Simulation summary

| Formula | Symmetry | Functional | Result |
|---|---|---|---|
| HfMoZrCN2 | Cmcm | r2SCAN | density 9.727 g/cm³; mean distance to the nearest neighbour 2.213 Å; lattice constant a 4.529 Å; lattice constant b 13.57 Å; lattice constant c 4.507 Å; mean distance from Hf to its 6 nearest neighbours 2.243 Å |
| Pd5PtAg2 | Immm | r2SCAN | density 12.69 g/cm³; mean distance to the nearest neighbour 2.771 Å; lattice constant a 5.541 Å; lattice constant b 5.582 Å; lattice constant c 7.978 Å; mean distance from Pd to its 12 nearest neighbours 2.794 Å |